{"compound": "Cu", "space_group": "Fm-3m, #225", "system": "(111) cleavage with Se replacing Cu atoms at the fracture plane, 4.52 Se atoms/nm² (1 per 4 primitive surface cells), charge-neutral supercell, cleaved between atomic layers 2.06 Å apart", "method": "PBEsol on rescaled r2SCAN geometries", "remark": "the same calculation in r2SCAN missed its lab check", "change in the relaxed work of separation per Se atom (its segregation energy from the crystal to the new surface, negative if it embrittles) [eV]": -1.68, "relative change in the relaxed work of separation (from the pure crystal's) [%]": -37.1}